As<sub>2</sub>KORbSc<sub>2</sub> (I4mm), (100) surface plane, 10.8 Å thick layer by r2SCAN+D3(BJ)-ATM (remark: doubtful: it includes the strain energy of another functional's geometry) -> γ<sub>surf</sub> 1.1 J/m²